Formula, Method, Remark, Common logarithm of the passage rate in s⁻¹ through one opening from gas at 1 bar and 25 °C, "log10 of the frequency factor in s⁻¹ for passage through a single pore from the gas at 1 bar, 25 °C", Common logarithm of the passage rate in s⁻¹ through one opening from gas at 1 bar and 400 °C, "log10 of the frequency factor in s⁻¹ for passage through a single pore from the gas at 1 bar, 400 °C"
"CO/porous graphene (one molecule, free-standing sheet, fused two-ring C10 unit removed, 8 rim atoms with one H each)", transition-state theory on r²SCAN+rVV10, "not checked against measurements; rough, by a factor of ten or more; no tunnelling", 1.8, 5.3, 4.3, 5.8